MnSn₄ in Im3̄m, #229 | DFT-HSE06 (remark: without LO-TO splitting) | top optical phonon 229 cm⁻¹
perovskite potassium zinc fluoride, 20 GPa | DFT-PBEsol (remark: without LO-TO splitting) | top optical phonon 608 cm⁻¹ [observed: KZnF3 (cubic perovskite, Pm-3m) at ambient pressure: highest zone-centre phonon 440 cm⁻¹ (highest of three infrared-active f1u modes, infrared absorption)]
NaCaLuH₆ in P6̄, #174 | Hartree-Fock (remark: without LO-TO splitting) | top optical phonon 1292 cm⁻¹
rutile tin dioxide in P4₂/mnm, #136, ε_biax = +2% in the (100) plane | DFT-PBEsol (remark: without LO-TO splitting) | top optical phonon 717 cm⁻¹ [observed: unstrained SnO2 (rutile, P42/mnm): highest zone-centre phonon 776 cm⁻¹ (B2g Raman)]